Calculated properties

Crystal  Case  Functional  Remark  Activation energy from the adsorbed state [eV]  Transition-state energy relative to the separated reactants [eV]  Reverse barrier from the adsorbed products [eV]
α-cristobalite SiO2(101) with 4.9 single silanols per nm²  etch step (*O)3Si(OCH3) + HF(g) → (*O)3SiF + CH3OH(g) (HF replacing OCH3), 1.63 nm² cell  HSE06-D3(BJ)//r2SCAN+rVV10  r2SCAN+rVV10 missed its lab check on barriers  1.25  0.54  1.40
Si(111) with each top-layer Si atom bearing one H  reaction Si-H* + Hf(NEtMe)4 → Si-Hf(NEtMe)3* + HNEtMe (ligand exchange on a hydrogen-ended surface), lateral cell area of 1.15 nm²  HSE06-D3(BJ)//r2SCAN+rVV10  not checked against measurements; crowded by its periodic images  0.62  -0.30  0.32